Formula  Symmetry  Theory  Result
copper mercury indium selenide CuHg$_{2}$InSe$_{4}$  No. 8  r2SCAN+rVV10  46 component of the elastic stiffness tensor in Voigt notation 0.2 GPa
Ir-Au-Sn compound IrAuSn$_{4}$  No. 123  r2SCAN meta-GGA  11 component of the elastic stiffness tensor in Voigt notation 131 GPa; 12 component of the elastic stiffness tensor in Voigt notation 89.4 GPa; 13 component of the elastic stiffness tensor in Voigt notation 75.5 GPa; 33 component of the elastic stiffness tensor in Voigt notation 125 GPa; 44 component of the elastic stiffness tensor in Voigt notation 25.3 GPa; 66 component of the elastic stiffness tensor in Voigt notation 29.4 GPa